DFT results

* short-circuited Mo(110)/ZrO₂(001)/Mo(110) capacitor with a polar Pca2_1 film, 8 cation planes thick, bcc Mo strained to fit the film, abrupt single-domain model, polarization counted from cubic fluorite, with 1/2 O removed and 1/2 F added for each outermost cation at its top interface: PBEsol on r2SCAN+rVV10 geometries (remark: not checked against measurements) difference between the polarities in the two interfaces' mean electron barrier (polarized up minus down) 0.11 eV, energy difference between the polarities (polarized up minus down) -0.15 J/m²
* short-circuited Mo(110)/Hf₀.₅Zr₀.₅O₂(001)/Mo(110) capacitor with a polar Pca2_1 film, 8 cation planes thick, ordered alloy, bcc Mo strained to fit the film, abrupt single-domain model, polarization counted from cubic fluorite, with V in place of all the outermost cations and 1/2 O added for each outermost cation at its top interface: PBEsol on r2SCAN+rVV10 geometries (remark: not checked against measurements; sensitive to spin) difference between the polarities in the two interfaces' mean electron barrier (polarized up minus down) 0.15 eV
* short-circuited Ru(0001)/HfO₂(111)/Ru(0001) capacitor with a polar Pca2_1 film, 6 cation planes thick, hcp Ru strained to fit the film, abrupt single-domain model, polarization counted from cubic fluorite, with 1/2 O removed and 1/2 N added for each outermost cation at its top interface: TASK on r2SCAN+rVV10 geometries (remark: not checked against measurements) difference between the polarities in the two interfaces' mean electron barrier (polarized up minus down) -0.22 eV